First-principles data

Task: estimate the DD-r2SCAN result for a substitutional carbon impurity at the oxygen site in beta-gallium oxide [C2/m] (3-coordinate O site, mean O–Ga bond length 1.91 Å, spin-only moments 0 μB (charge +4) and 1 μB (charge +3), charge +4 in a higher-lying local minimum) (remark: it has rearranged away from the named sites; one charge is never the lowest (negative U); an unsure charge correction; the host also self-traps holes; such values missed their lab check).
Answer: emission width at 0 K (hole capture at charge +3) 0.63 eV

Q: What does r2SCAN-D4//ωB97X-D3(BJ) give for the gas-phase dissociation Si(vinyl)2 → Si(vinyl) + C2H3 (remark: not checked against measurements)?
A: The bond dissociation energy at 0 K is 3.32 eV.

Task: estimate the r2SCAN result for an H atom (neighbours Zn at 1.65 Å (which has 3 O), Ga at 1.85 Å (3 O); nearest O at 2.74 and 2.75 Å) at an O vacancy holding two H (charge 0; as two H on metals; the missing O was bonded to 1 Ga and 2 Zn; nearest metals Ga at 1.8 Å, Zn at 2.0 Å, Zn at 2.8 Å, In at 2.9 Å and Ga at 3.7 Å) in amorphous InGaZnO4 of low density (4.75 g/cm³) (remark: such values missed their lab check, which had only other elements; a learned potential made the glass).
Answer: quadrupole coupling C_Q of ²H 0.064 MHz and field-gradient asymmetry η 0.12

Task: estimate the PBEsol result for Si at the Σ9 symmetric tilt grain boundary with [1-10] tilt axis and (114) habit plane in fcc Rh (solute coverage of one atom per 1.23 nm²) (remark: only its sign in r2SCAN was checked against measurements; the fracture surfaces are metastable).
Answer: Rice-Wang change in the work of separation per solute atom (negative if embrittling) (solute at its most stable site on either fracture surface) -0.51 eV